Calculated properties

- CeIr3 in R-3m: r²SCAN width of hyperbolic range 0.00 eV, mean interband ε2 from 800 to 2500 nm 72
- CdSnBi2 in Fm-3m: r²SCAN+rVV10 permittivity at 633 nm (ε1) -8.9, permittivity at 633 nm (ε2) 49